Simulation summary

compound  system  method  remark  energy difference from the AbbA BcA-stacked bilayer [meV per unit cell]  spacing of the atomic planes bounding the van der Waals gap [Å]  potential step (top vacuum minus bottom vacuum) [mV]
bilayer of ZrSSe (S-Zr-Se from the bottom) on GaSe in AbbA AbC stacking  site order bottom to top, uppercase = anion, coherently strained layers  LDA  not checked against measurements  60.88  3.517  -318.0